Computed values

SrPb in Cmcm
functional: DFT (r2SCAN)
formation energy from the elements: -0.72 eV atom⁻¹

TlYNbO2 in No. 1
functional: DFT (r2SCAN)
formation energy from the elements: -2.25 eV atom⁻¹

RhTaO4 in No. 109
functional: DFT (r2SCAN)
formation energy from the elements: -2.19 eV atom⁻¹

In4C in P-3m1
functional: DFT (r2SCAN)
formation energy from the elements: 0.04 eV atom⁻¹

CaZn2O3 in No. 38
functional: DFT (r2SCAN)
formation energy from the elements: -2.14 eV atom⁻¹

YPtGe in No. 44
functional: DFT (r2SCAN)
formation energy from the elements: -1.21 eV atom⁻¹

CuZnCoFeS4 in No. 113
functional: r2SCAN+rVV10
formation energy from the elements: -0.60 eV atom⁻¹

Ag2NbO3 in R-3
functional: DFT (r2SCAN)
formation energy from the elements: -1.73 eV atom⁻¹

HfGe3 in Pmma
functional: DFT (r2SCAN)
formation energy from the elements: -0.33 eV atom⁻¹

ScVWO7 in No. 166
functional: r2SCAN+rVV10
formation energy from the elements: -2.75 eV atom⁻¹

AgAu2BiO in No. 129
functional: r2SCAN+rVV10
formation energy from the elements: -0.28 eV atom⁻¹

La4H7 in No. 215
functional: DFT (r2SCAN)
formation energy from the elements: -0.68 eV atom⁻¹

Pb6S5 in No. 12
functional: r2SCAN+rVV10
formation energy from the elements: -0.51 eV atom⁻¹

HfSe2S in No. 11
functional: r2SCAN+rVV10
formation energy from the elements: -1.27 eV atom⁻¹

CaScSiO4F in No. 19
functional: DFT (r2SCAN)
formation energy from the elements: -3.50 eV atom⁻¹

Mn3FeV2F12 in P-1
functional: r2SCAN+U
formation energy from the elements: -2.89 eV atom⁻¹

Hg3Cd4Te6I2 in No. 8
functional: r2SCAN+rVV10
formation energy from the elements: -0.39 eV atom⁻¹

Cs4NaPbNS3 in No. 2
functional: DFT (r2SCAN)
formation energy from the elements: -0.93 eV atom⁻¹

CuNbO4 in No. 11
functional: DFT (r2SCAN)
formation energy from the elements: -1.77 eV atom⁻¹

Sr3BiO5 in No. 14
functional: DFT (r2SCAN)
formation energy from the elements: -2.43 eV atom⁻¹

Bi2VO4 in C2/c
functional: r2SCAN+U+rVV10
formation energy from the elements: -1.68 eV atom⁻¹

Zn4MoN4 in No. 1
functional: DFT (r2SCAN)
formation energy from the elements: -0.28 eV atom⁻¹

Sb2N2S3F12 in No. 5
functional: r2SCAN+rVV10
formation energy from the elements: -1.73 eV atom⁻¹

Pr2B4O8ICl in No. 2
functional: r2SCAN+rVV10
formation energy from the elements: -2.85 eV atom⁻¹